Computed values

1. ZnPb4Se2Te3 [C2/m, no. 12], lattice parameters set to ZnHg4Se2Te3 values: OFR2 density of states within about 0.2 eV of the Fermi energy 0.049 states/eV per atom